First-principles data

HfO2(-111) (monoclinic, fluorinated, F coverage 18.3 nm⁻²), C atom (bonded to 3 H and C; C-C 1.52 Å) of intact adsorbed Hf(NEtMe)4, 0.76 nm⁻² coverage by HSE06 ΔSCF on r2SCAN+rVV10 geometries (remark: its lab check passed, but had no case like this; the surface is metastable, as it has a lower form; a bond of the surface opens) => EB(C 1s) (adsorbate-free surface E_vac = 0, calibrated to one experimental line) 291.84 eV